{"compound": "Sb₈Se₃S₉", "space_group": "P1̄, No. 2", "system": "valence-band holes", "method": "r2SCAN + spin-orbit coupling", "remark": "The undoped crystal's own electrons and holes change the coefficient by 10 μV/K or more up to 10¹⁸ per cm³ at 900 K, and the second set's often at heavier doping and lower temperature too. Those values hang on the gap, and on giving electrons and holes the same relaxation time. r2SCAN usually makes a gap too narrow. In the DFT code and without spin-orbit coupling, HSE06 gives these bands a gap of 1.68 eV", "Seebeck coefficient (1e+18 cm⁻³ doping, 900 K) [μV/K]": 676, "Seebeck coefficient (1e+19 cm⁻³ doping, 900 K) [μV/K]": 526, "Seebeck coefficient (1e+20 cm⁻³ doping, 900 K) [μV/K]": 330, "Seebeck coefficient (1e+21 cm⁻³ doping, 900 K) [μV/K]": 144}
{"compound": "Rh3Bi2S2", "space_group": "C2/m", "system": "holes", "method": "r2SCAN + spin-orbit coupling", "remark": "The undoped crystal's own electrons and holes change the coefficient by 10 μV/K or more up to 10²¹ per cm³ at 300 K, up to 10²¹ at 600 K and up to 10²¹ at 900 K, and the second set's often at heavier doping and lower temperature too. Those values, of which some even have their sign reversed, hang on the overlap, and on giving electrons and holes the same relaxation time. r2SCAN can close a real gap", "Seebeck coefficient (1e+18 cm⁻³ doping, 900 K) [μV/K]": 1, "Seebeck coefficient (1e+19 cm⁻³ doping, 900 K) [μV/K]": 1, "Seebeck coefficient (1e+20 cm⁻³ doping, 900 K) [μV/K]": 1, "Seebeck coefficient (1e+21 cm⁻³ doping, 900 K) [μV/K]": -3}
{"compound": "Mg₂TeSe", "space_group": "I4̄2d, No. 122", "system": "n-type conduction", "method": "HSE06 + spin-orbit coupling", "Seebeck coefficient (1e+18 cm⁻³ doping, 900 K) [μV/K]": -444, "Seebeck coefficient (1e+19 cm⁻³ doping, 900 K) [μV/K]": -255, "Seebeck coefficient (1e+20 cm⁻³ doping, 900 K) [μV/K]": -131}
{"compound": "Y₂(CN₂)₃", "space_group": "R3̄c, No. 167", "system": "valence-band holes", "method": "HSE06 + spin-orbit coupling", "Seebeck coefficient (1e+18 cm⁻³ doping, 900 K) [μV/K]": 850, "Seebeck coefficient (1e+19 cm⁻³ doping, 900 K) [μV/K]": 651, "Seebeck coefficient (1e+20 cm⁻³ doping, 900 K) [μV/K]": 453, "Seebeck coefficient (1e+21 cm⁻³ doping, 900 K) [μV/K]": 253}